Simulation summary

| Crystal | Symmetry | System | Theory | Remark | Effective mass of electrons [m₀] | experiment |
|---|---|---|---|---|---|---|
| α-cristobalite silica | #92 | +2.25% [001]/[100] shear strain | DFT-PBEsol | - | 0.55 | SiO2 (amorphous): electron mass = 0.5 m_e (film, tunnelling effective mass, thermally grown thin oxide, Fowler-Nordheim tunnelling) |
| Cs4RbCuSb2 | #166 | uniaxial ε_[1-100] = +2%, ε⊥ = 0 | DFT (r2SCAN) | - | 0.22 | - |
| BeZn2SeTe2 | #156 | - | hybrid DFT (HSE06) | - | 0.16 | - |
| tetragonal SrSnO3 | I4/mcm | - | DFT (r2SCAN) | - | 0.30 | - |
| Na2ZnBr4 | Cmmm | +1% biaxial strain in the (001) plane | DFT-PBEsol | - | 0.37 | - |
| Sc4In2GaN7 | #107 | - | DFT (r2SCAN) | - | 0.30 | - |
| BaPtTeO6 | #149 | - | rMGGAC | - | 1.66 | - |
| MgPb3Se2Te2 | #160 | - | DFT-PBEsol | - | 0.20 | - |
| ordered Mg0.5Zn0.5O | #122 | (001) plane strained biaxially by +0.75% | r2SCAN-L | - | 0.30 | - |
| Al4ZrTi2O12 | #148 | uniaxial ε_[11-20] = +3%, ε⊥ = 0 | DFT (r2SCAN) | doubtful | 2.72 | - |
| AgAuZnSiS4 | #82 | (001) plane strained biaxially by -1% | DFT-PBEsol | - | 0.15 | - |
| GeO2 (germanium dioxide) | #194 | - | DFT (r2SCAN) | - | 0.34 | - |
| In3AlP2Sb2 | #38 | - | DFT (r2SCAN) | - | 0.06 | - |
| MgZrS2 | P63/mmc | - | DFT (r2SCAN) | - | 0.57 | - |
| Mg2CdZnTe4 | #121 | (001) plane strained biaxially by +2% | DFT-PBEsol | - | 0.12 | - |
| NaAg2TlSe2 | #164 | - | hybrid DFT (HSE06) | - | 0.09 | - |